The reaction Mg(C5H5)2(g) + NH2* → NH(MgC5H5)* + C5H6(g) (exchange with a surface group; the two bonds swap partners) at a surface In atom on otherwise clean (10-10)-oriented InN surface (co-adsorbed H on an adjacent N, slab supercell with 1.61 nm² surface area per side) was studied in HSE06-D3(BJ)//r²SCAN+rVV10 (remark: not checked against measurements; a higher saddle may lie on the way; a lower path may exist; the saddle covers only a later part of the step; the surface rearranged as it relaxed), where its activation barrier from the start of the path equals 2.60 eV, its transition state energy with respect to the isolated reactants equals -0.33 eV and its energy barrier of the reverse surface reaction, from adsorbed products equals 1.41 eV.